Simulation summary

1. Ba2PaVO6 (barium protactinium vanadium oxide) (Fm-3m): DFT-HSE06 magnetization M 0.0 Bohr magnetons per atom
2. Mn5Ir3 (Pbam): DFT-r2SCAN magnetization M 0.5 Bohr magnetons per atom
3. CaIr2O5 (P-1): DFT-r2SCAN magnetization M 0.0 Bohr magnetons per atom
4. intermetallic Li2CoNi6Ga3 (I4/mmm): DFT-r2SCAN magnetization M 0.0 Bohr magnetons per atom
5. intermetallic V2CuSn (P-1): DFT-r2SCAN magnetization M 0.0 Bohr magnetons per atom
6. BiAsS3 (Pmc21): r²SCAN+rVV10 magnetization M 0.0 Bohr magnetons per atom
7. FeMoO4 (iron(II) molybdate) (P-1): r²SCAN+U magnetization M 0.0 Bohr magnetons per atom
8. Ga4Si (gallium silicide) (I41/a): DFT-r2SCAN magnetization M 0.0 Bohr magnetons per atom
9. Mn2Si (Fm-3m): DFT-r2SCAN magnetization M 0.0 Bohr magnetons per atom
10. La2NI3 (Cmme): vdW-DF-cx magnetization M 0.0 Bohr magnetons per atom
11. YAl3S6 (I41/acd): r²SCAN+rVV10 magnetization M 0.0 Bohr magnetons per atom
12. HfTi2O6 (hafnium titanium oxide) (C2/c): DFT-r2SCAN magnetization M 0.0 Bohr magnetons per atom